Simulation summary

Ac2PH2Cl (space group P-3m1)
functional: DFT-r2SCAN
distance to the next valence band: 0.27 eV

SrCa$_2$Sc$_6$O$_{12}$ (strontium calcium scandium oxide) (space group P$\bar{3}$)
functional: DFT-r2SCAN
distance to the next valence band: 0.00 eV

Pr$_5$As$_2$O$_{10}$Cl (space group C2/m)
functional: DFT-r2SCAN
distance to the next valence band: 0.17 eV

Cs$_3$InO$_3$ (cesium indium oxide) (space group C2/m)
functional: r2SCAN+rVV10
distance to the next valence band: 0.00 eV

C$_{30}$H$_{35}$N$_3$O$_4$ (space group P1)
functional: r2SCAN+rVV10
distance to the next valence band: 0.21 eV

Cs$_3$AsO$_3$ (space group P2$_1$3)
functional: r2SCAN+rVV10
distance to the next valence band: 0.00 eV

C10H20N2O8 (space group Pc)
functional: r2SCAN+rVV10
distance to the next valence band: 0.00 eV

RbLiZrS$_3$ (rubidium lithium zirconium sulfide) (space group P2$_1$/m)
functional: DFT-r2SCAN
distance to the next valence band: 0.00 eV

Cs4Ca3H10 (space group I4/mmm)
functional: DFT-r2SCAN
distance to the next valence band: 0.00 eV

CaBi2(O2)(PO4)2 (space group Fdd2)
functional: DFT-r2SCAN
distance to the next valence band: 0.13 eV

Tl$_2$SnGeCl$_6$ (space group Cm)
functional: r2SCAN+rVV10
distance to the next valence band: 0.68 eV

LaCoO$_3$ (lanthanum cobalt oxide) (space group C2/c)
functional: r2SCAN+U
distance to the next valence band: 0.20 eV

α-Ca(BH4)2 (space group Fddd)
functional: DFT-r2SCAN
distance to the next valence band: 0.00 eV

Ba$_4$SiP$_4$ (space group P$\bar{4}$3n)
functional: r2SCAN+rVV10
distance to the next valence band: 0.00 eV

Fe$_3$Al$_2$Si$_3$ (iron aluminum silicide) (space group P$\bar{1}$)
functional: DFT-r2SCAN
distance to the next valence band: 0.31 eV

C11H8AgN5O3 (space group P-1, triclinic)
functional: r2SCAN+rVV10
distance to the next valence band: 0.15 eV

RbAgHfSeS$_2$ (space group P2$_1$/m)
functional: r2SCAN+rVV10
distance to the next valence band: 0.32 eV

La$_4$PtN$_2$Te$_2$ (space group C2/m)
functional: r2SCAN+rVV10
distance to the next valence band: 0.08 eV

K$_3$ZnH$_5$ (potassium zinc hydride) (space group I4/mcm)
functional: DFT-r2SCAN
distance to the next valence band: 0.42 eV

Ra2ZnSb2 (space group Ibam)
functional: r2SCAN+rVV10
distance to the next valence band: 0.00 eV

intermetallic Ba$_2$Mg$_{12}$Sn$_7$ (space group P$\bar{3}$)
functional: DFT-r2SCAN
distance to the next valence band: 0.03 eV

Li$_2$Sr$_2$Al(PO$_4$)$_3$ (space group P2$_1$/c)
functional: DFT-r2SCAN
distance to the next valence band: 0.00 eV

CdHf$_2$TeO$_8$ (space group Cmmm)
functional: DFT-r2SCAN
distance to the next valence band: 0.33 eV

K$_2$SiS$_4$ (space group C2/m)
functional: r2SCAN+rVV10
distance to the next valence band: 0.02 eV

SrCu2Se2 (space group Fddd)
functional: DFT-r2SCAN
distance to the next valence band: 0.21 eV

LiTlThCl$_6$ (lithium thallium thorium chloride) (space group P$\bar{3}$1c)
functional: r2SCAN+rVV10
distance to the next valence band: 0.44 eV

C15H15N5O2 (space group P-1)
functional: r2SCAN+rVV10
distance to the next valence band: 0.01 eV

C12H7Br3O (space group P-1)
functional: r2SCAN+rVV10
distance to the next valence band: 0.01 eV

SrSn(PO$_4$)$_2$ (space group P$\bar{3}$)
functional: DFT-r2SCAN
distance to the next valence band: 0.00 eV

FrNbCl6 (space group C2/c)
functional: r2SCAN+rVV10
distance to the next valence band: 0.00 eV

C$_8$H$_8$OS$_2$ (space group P$\bar{1}$)
functional: r2SCAN+rVV10
distance to the next valence band: 0.11 eV

C$_{17}$H$_{12}$ClNO$_5$ (space group P$\bar{1}$)
functional: r2SCAN+rVV10
distance to the next valence band: 0.21 eV